{"formula": "W₃TiCN₃", "sg": "P3m1, No. 156", "xc": "DFT (PBEsol)", "formation energy [eV per atom]": -0.52}
{"formula": "CrSrO₂", "sg": "P4/mmm, No. 123", "case": "biaxial ε_∥ = +2%, (100) plane", "xc": "DFT (PBEsol)", "volume [Å³ per atom]": 13.5}
{"formula": "A15 AlMo₃", "case": "biaxial ε_∥ = +0.75%, (111) plane", "xc": "DFT (r2SCAN)", "energy relative to the unstrained cell [meV/atom]": 2.013, "mean in-plane stress, positive in tension [GPa]": 2.983}
{"formula": "Pb₂NiSr", "sg": "Cmcm, No. 63", "xc": "vdW-DF-cx", "volume [Å³ per atom]": 26.1}